Computed values

With GGA-PBEsol, we obtain for Pd6BC in P312 a formation energy of -0.06 eV/atom.
Calculations on a two-dimensional crystal of ReMoS3Te in Pmn2_1 (thickness 1 layer) with vdW-DF-cx (remark: doubtful: it includes the strain energy of another functional's geometry) yield a formation energy of -0.49 eV/atom.
With WC, we obtain for Hg3Pb2SnCa3O6Cl6 in Cm (remark: doubtful: it includes the strain energy of another functional's geometry) a formation energy of -1.68 eV/atom.
With r2SCAN+D3(BJ), we obtain for ScRa2SbO6 in Fm-3m a formation energy of -2.92 eV/atom.